Simulation summary

Q: What does transition-state theory on optB88-vdW//r2SCAN+rVV10 give for the reaction [C2H4S2]H* + MoO2Cl2 → [C2H4S2]MoO2Cl* + HCl at a full inhibitor layer of 1,2-ethanedithiol (bound by ethanedithiol → C2H5S2* + ½ H2; 3.4 per nm²) on pristine (100) surface of TiN (1.78 nm² slab cell, gas phase at 10 Pa) (remark: not checked against measurements; a higher saddle may lie on the way; an unconfirmed saddle; the reference layer relaxed to a lower form; with estimated vibrations)?
A: The lg(r_net / s⁻¹) per site, competing pathways excluded, T = 250 °C is 2.2, the lg(r_net / s⁻¹) per site, competing pathways excluded, T = 400 °C is 4.0 and the lg(r_net / s⁻¹) per site, competing pathways excluded, T = 550 °C is 3.7.

Task: estimate the r2SCAN+rVV10 result for WF6 adsorbed on a full inhibitor layer of butanethiol (bound by BuSH → C4H9S* + ½ H2; 6.1 per nm²) on W(110) (clean surface) (1.48 nm² periodic slab model) (remark: not checked against measurements; the adsorbed precursor is ionized, so this holds only at about one per cell).
Answer: molecular adsorption energy (negative if bound) -0.91 eV

Q: What does transition-state theory on r2SCAN+rVV10 give for the reaction Si(NCO)4 → Si(NCO)3* + NCO* at a full inhibitor layer of aniline (bound by aniline → C6H6N* + ½ H2; 5.4 per nm²), less one molecule per cell, on bare Cu(111) (1.48 nm² cell, gas at 10 Pa) (remark: not checked against measurements; a higher saddle may lie on the way; a surface atom is drawn up, over an unknown barrier; an unconfirmed saddle; with estimated vibrations)?
A: The log₁₀ of the Arrhenius prefactor for the surface reaction starting from the adsorbed state, in s⁻¹, at 250 °C is 11.8 and the log10 of the forward rate constant from the adsorbed state (s⁻¹) at 250 °C is -14.5.

Task: estimate the rev-vdW-DF2//r2SCAN+rVV10 result for the reaction O-H* + Mo(NMe2)4 → O-Mo(NMe2)3* + HNMe2 (Mo(NMe2)4 = tetrakis(dimethylamido)molybdenum) on amorphous HfO2 surface bearing 6.7 OH groups per nm² (1.19 nm² periodic slab model) (remark: r2SCAN+rVV10 missed its lab check on barriers; a spin crossing wasn't calculated; its electronic state is in doubt; one patch of a glass that a learned potential made; the path was followed in a higher electronic state).
Answer: TS energy relative to separated reactants -0.84 eV

Q: What does transition-state theory on rev-vdW-DF2//r2SCAN+rVV10 give for the reaction O-[C5H13O2Si]* + MoCl5 → O-MoCl4* + [C5H13O2Si]Cl at a full inhibitor layer of trimethoxy(propyl)silane (bound by Si(nPr)(OMe)3 + H* → SiC5H13O2* + CH4O; 2.0 per nm²), less one molecule per cell, on amorphous WO3 with 4.1 OH per nm² (a model of tungsten's native oxide) (1.46 nm² cell, gas at 10 Pa) (remark: not checked against measurements; an unconfirmed saddle; one patch of a glass that a learned potential made; with estimated vibrations)?
A: The log10 of the forward rate constant from the adsorbed state (s⁻¹) at 400 °C is 1.9.

Task: estimate the optB88-vdW//r2SCAN+rVV10 result for methoxo(methyl)bis(methylcyclopentadienyl)hafnium adsorbed on amorphous SiO2 bearing 4.1 fluorine atoms per square nanometer (1.45 nm² periodic slab model) (remark: not checked against measurements; one patch of a glass that a learned potential made; the adsorbed molecule has a nearly broken bond; the slab has a lower form).
Answer: molecular adsorption energy (negative if bound) -1.04 eV

Q: What does transition-state theory on HSE06-D3(BJ)//r2SCAN+rVV10 give for the reaction Si-H* + Ru(tmm)(CO)3 → Si-Ru(CO)3(tmm·H)* (Ru(tmm)(CO)3 = tricarbonyl(trimethylenemethane)ruthenium) at a full inhibitor layer of butanethiol (bound by BuSH + NH2* → C4H9S* + NH3; 3.4 per nm²) on Si(100)-(2×1), with one NH2 and one H on each dimer, and every NH2 on the same side of the row (1.18 nm² cell, gas at 10 Pa) (remark: not checked against measurements; an unconfirmed saddle; with estimated vibrations)?
A: The Arrhenius activation energy of the surface reaction starting from the adsorbed state at 250 °C is 1.86 eV, the log10 of the forward rate constant from the adsorbed state (s⁻¹) at 250 °C is -5.6, the log10 of the back-reaction rate constant in s⁻¹ at 250 °C is 0.7 and the log10 of the one-way (forward) rate per site in s⁻¹ at 250 °C, with no reverse reaction is -15.5.

Task: estimate the r2SCAN+rVV10 result for the reaction Ru(tmm)(CO)3 → C7H5O3Ru* + H* (by C-H scission; Ru(tmm)(CO)3 = tricarbonyl(trimethylenemethane)ruthenium) at a full inhibitor layer of (dimethylamino)dimethyl(octyl)silane (bound by SiMe2(nOct)(NMe2) → SiC12H28N* + ½ H2; 1.9 per nm²), less one molecule per cell, on Ru(0001) (clean surface) (1.57 nm² periodic slab model) (remark: not checked against measurements; the reference layer relaxed to a lower form; the top may be a constrained point on the way into the layer).
Answer: TS energy relative to separated reactants -0.46 eV and change in transition-state energy due to the inhibitor (inhibited − uninhibited, most favorable site on each) 3.17 eV

Task: estimate the r2SCAN+rVV10 result for the reaction MoOF3* + H2 → MoHOF2* + HF on amorphous Al2O3 with 7.2 OH per nm², carrying the product of O-H* + MoOF4 → O-MoOF3* + HF (1.11 nm² cell) (remark: not checked against measurements; a lower path may exist; one patch of a glass that a learned potential made; the slab has a lower form).
Answer: reaction barrier from the adsorbed state 1.36 eV and TS energy relative to separated reactants 1.25 eV

Task: estimate the r2SCAN+rVV10 result for the reaction HfCl4 → HfCl3* + Cl* at a full inhibitor layer of butylphosphonic acid (bound by BuPO3H2 → PC4H10O3* + ½ H2; 4.8 per nm²), less one molecule per cell, on Pt(111) (clean surface) (1.67 nm² periodic slab model) (remark: an unconfirmed saddle; the reference layer relaxed to a lower form).
Answer: Bader charge of the reacting Pt atom at the transition state -0.05 e, Bader charge of the reacting Hf atom at the transition state 2.60 e and Bader charge of the reacting Cl atom at the transition state -0.60 e

Task: estimate the transition-state theory on ωB97M-V//r2SCAN+rVV10 result for the reaction Ru(tmm)(CO)3 → Ru(tmm)(CO)2* + CO (Ru(tmm)(CO)3 = tricarbonyl(trimethylenemethane)ruthenium) at a full inhibitor layer of octylphosphonic acid (bound by OctPO3H2 + NH2* → PC8H18O3* + NH3; 4.3 per nm²), less one molecule per cell, on NH2/NH-terminated amorphous Si3N4 (4.3 NH2/nm², 4.3 NH/nm²) (1.16 nm² slab cell, gas phase at 10 Pa) (remark: not checked against measurements; a lower path may exist; a structure isn't fully relaxed; energies may be too low, as the slab itself rearranged; from a constrained structure, not a true saddle; its edge-sharing tetrahedra may be unusually reactive; one patch of a glass that a learned potential made; the reference layer relaxed to a lower form; the slab has a lower form; with estimated vibrations).
Answer: log10 of the forward rate constant from the adsorbed state (s⁻¹) at 250 °C -49.6

Q: What does transition-state theory on rev-vdW-DF2//r2SCAN+rVV10 give for the reaction Ru(tmm)(CO)3 → C7H5O3Ru* + H* (by C-H scission, and then H2O leaves to the gas; Ru(tmm)(CO)3 = tricarbonyl(trimethylenemethane)ruthenium) at a full inhibitor layer of butylphosphonic acid (bound by BuPO3H2 → PC4H10O3* + H*; 2.8 per nm²) on model of the native oxide film on cobalt, wurtzite CoO(0001) with bridging OH at a surface density of 5.7 nm⁻² (1.40 nm² slab cell, gas phase at 10 Pa) (remark: not checked against measurements; from a constrained structure, not a true saddle; the highest top is that of the by-product's leaving; this method nearly closes the oxide's gap; with estimated vibrations)?
A: The log10 of the forward rate constant from the adsorbed state (s⁻¹) at 250 °C is -14.6.

Q: What does r2SCAN+rVV10 give for the reaction MoO2(acac)* + H2 → MoHO2* + Hacac on amorphous TiO2 (4.1 OH per nm²) after chemisorption of MoO2(acac)2 as O-MoO2(acac)* at O-H* sites with release of acetylacetone (Hacac) (1.46 nm² periodic slab model) (remark: not checked against measurements; a higher saddle may lie on the way; one patch of a glass that a learned potential made; the precursor's own reaction is doubtful)?
A: The reaction barrier from the adsorbed state is 1.62 eV and the TS energy relative to separated reactants is 1.49 eV.

Task: estimate the optB88-vdW//r2SCAN+rVV10 result for HfCl4 adsorbed on a full inhibitor layer of aniline (bound by aniline → C6H6N* + ½ H2; 3.9 per nm²), less one molecule per cell, on distorted cubic TaN(100), bare (1.54 nm² periodic slab model) (remark: not checked against measurements; its electronic state is in doubt; the ideal slab's distortion is peculiar to this cell).
Answer: molecular adsorption energy (negative if bound) -2.67 eV